| Compound | Symmetry | Case | Functional | Remark | Result |
|---|---|---|---|---|---|
| amorphous InGaZnO4 quenched at 270 K/ps | - | O atom (bonded to 2 In, 1 Ga and 1 Zn; 2.85 Å from the defect) at an O vacancy (charge +2; the missing O was bonded to 2 In and 1 Ga; nearest metals Ga at 1.9 Å, In at 2.4 Å, In at 2.6 Å, Ga at 3.5 Å and Ga at 3.5 Å) | DFT (r2SCAN) | such values missed their lab check; a learned potential made the glass | ¹⁷O NMR quadrupolar coupling parameter C_Q 3.79 MHz; electric field gradient asymmetry parameter 0.36 |
| polar orthorhombic (Pca21) HfO2 with Sm on 18.8% of the cation sites and compensating vacancies on 4.69% of the O sites | - | fully relaxed, one Hf26Sm6O61 special quasirandom structure (SQS), single-domain, x_1 along the long axis and x_3 along P, with P referenced to fluorite | DFT (r2SCAN) | not checked against measurements; the polar phase is strongly distorted | elastic tensor component C44 77 GPa; elastic tensor component C55 63 GPa; elastic tensor component C66 77 GPa |
| gaseous NiO | - | name: nickel monoxide | r2SCAN-D4//ωB97X-D3(BJ) | not checked against measurements; the double hybrid and the other functionals disagree | vertical ionization energy 9.27 eV |
| (Mg, Zr)-codoped w-GaN with Mg on 12.5% and Zr on 12.5% of cation sites | - | fully relaxed, one Ga36Mg6Zr6N48 SQS, lowest unconstrained polarization switching pathway found for 48 f.u. | DFT (r2SCAN) | not checked against measurements | ferroelectric switching energy barrier 83.4 meV per formula unit |
| aluminum nitride | - | interstitial hydrogen atom (H_i), charge state -1, C_3v symmetry | DFT (r2SCAN) | - | average distance between the defect H atom and 3 neighboring Al atoms 1.746 angstrom; total spin magnetic moment 0 Bohr magnetons |
| CoCl on Si-terminated CoSi2(111) with 16.1 preadsorbed Si atoms per nm² | - | slab area 1.12 × 10⁻¹⁴ cm² per cell | r2SCAN+rVV10//rev-vdW-DF2 | the same calculation in rev-vdW-DF2 missed its lab check on clean surfaces | formation energy (reference species: Co(s), HCl(g), H2(g)) -0.73 eV; ΔE_ads relative to the clean surface (positive = weaker adsorption) 0.32 eV |
| cyclo-CH2CH2CH2CH2CH_ads at the Si/Ti-terminated Ti5Si3(0001) surface | - | - | optB88-vdW//rev-vdW-DF2 | the same calculation in rev-vdW-DF2 missed its lab check; the program warned about an electronic state | formation energy w.r.t. CH4(g) + H2(g) 2.23 eV |
| amorphous Ga-Zn oxide (Ga:Zn = 1:5) | - | Zn atom (neighbours O at 1.95, 1.96, 1.98 and 2.00 Å; nearest metal Zn at 2.75 Å; 4.33 Å from the defect) at an O vacancy (charge +1; the missing O was bonded to 1 Ga and 3 Zn; nearest metals Ga at 1.7 Å, Zn at 1.8 Å, Zn at 2.8 Å, Zn at 2.8 Å and Zn at 3.1 Å) | HSE06 on r2SCAN geometries | a learned potential made the glass; this form is never the stable one in HSE06 | integrated s spin density within the atom's PAW sphere 0.003 electrons; p component of the local spin magnetization in the PAW sphere 0.003 electrons; nd↑ − nd↓ in the atom's PAW sphere 0.002 electrons |
| intermediate in the aqueous cleavage of the Ga-O bond of Ga(OH)2(H2O)-OZn(OH)(H2O)2 (a cluster model of an oxide of In, Ga, Zn or Sn, such as IGZO or ITO) by H2O2 (keeping its O-O bond) | - | 3 further explicit waters, etchant at 1 mol/L, a path on which the metal first binds the new group; at this point: with the bond whole and a new group other than water on the metal | ωB97M-V/SMD//B3LYP-D4 | - | Ga-O WBO (bond to leaving group) 0.58; partial charge on the central Ga from IAO population analysis 1.34 e; IAO atomic charge on the departing O atom -0.98 e |
| Ru(PF2) adsorbed on Ru(0001) | - | - | rev-vdW-DF2 | - | Bader charge on the adsorbate (net) -0.18 e; work function change upon adsorption at one adsorbate per 1.02 nm² -0.03 eV; wavenumber of the stiffest harmonic adsorbate mode 730 cm-1 |
| N on O's site in amorphous In-Ga-Zn oxide (In:Ga:Zn = 2:1:3) | - | at an O site originally bonded to In at 2.05 Å, Zn at 2.16 Å, In at 2.28 Å, In at 2.29 Å | HISS | a learned potential made the glass; not checked against measurements, and a related check on crystals missed; a single hole may be bound too weakly; one site in one model | effective electron correlation energy (U) -0.07 eV |
| NiAl | Pm-3m | Sn on Ni's site | LAK + defect scattering theory | not checked against measurements; may not be converged with the cell's size | specific residual resistivity (dilute limit) 3.59 μΩ cm per at.% |
| diamond cubic Si | Fd-3m | Ag on Si's site, charge -1, spin 1, about C3v symmetry, nucleus: Si with 4 Si at 2.35 to 2.36 Å, 3.85 Å from the atom with the most spin, mean of 6 alike | hybrid DFT (HSE06) | the ground state is unsure | net spin within the atom's Voronoi cell 0.037 electrons; PAW-sphere s spin population of the atom 0.001 electrons; integrated p spin density inside the atomic PAW sphere 0.008 electrons; atomic d spin population ρd (PAW sphere) 0.004 electrons |
| Cl at the Mo(110)/TiN(111) coincidence interface with N-terminated TiN | - | 0.98 nm² of interface per solute atom, surface cell ratio 14:13, relative rotation 0.8°, residual TiN strain 0.2% / -2.7% | DFT (r2SCAN) | not checked against measurements; an idealized interface, with no sites tried inside the TiN; the fracture surfaces are metastable | free-surface segregation energy of a substitutional solute in molybdenum, segregated to the Mo fracture surface (negative if bound) -6.79 eV |
| α-cristobalite SiO2(101) surface with 4.9 single silanol groups/nm² | - | reaction O-AlMe2* + NH2 → O-AlMe(CH2)* + NH3 (hydrogen abstraction by a radical; following O-H* + AlMe3 → O-AlMe2* + CH4; the grafted Al is bonded to one O and one OH of the surface), simulation box cross-sectional area: 1.63 nm2 | HSE06-D3(BJ)//r2SCAN+rVV10 | not checked against measurements; depends by tenths of an eV on whether the radical is hydrogen-bonded; depends on whether the radical takes a hydrogen bond | ΔE‡ relative to the adsorbed reactants 0.22 eV; transition-state energy relative to the separated reactants -0.10 eV; activation barrier for the reverse reaction, starting from the adsorbed products 0.67 eV; overall kinetic barrier (largest E_later − E_earlier over all pairs of states, counting desorption) 0.34 eV |
| gallium nitride | - | missing gallium atom next to silicon replacing gallium (v_Ga–Si_Ga), charge 0, spin 1, about C1 symmetry, nucleus: Ga with 4 N at 1.92 to 1.95 Å, 1.92 Å from the atom with the most spin | PBEsol on HSE06 geometries | the ground state is unsure | ⁶⁹Ga nuclear quadrupole coupling eQV_zz/h 10.9 MHz; net spin within the atom's Voronoi cell -0.003 electrons |